Computed values

hydroxylated monoclinic ZrO2(-111), with 4.5 bridging OH per nm², Mo atom (bonded to O and 4 Cl, and to 2 O of the surface) of intact adsorbed MoOCl4, coverage 0.75 per nm² by r²SCAN ΔSCF on r²SCAN+rVV10 geometries (remark: not checked against measurements; a bond of the surface opens; less sure for a transition metal in a compound) -> initial-state Mo 3d5/2 core-level shift vs. Mo bonded to O and 4 Cl in gas-phase MoOCl₄ -0.96 eV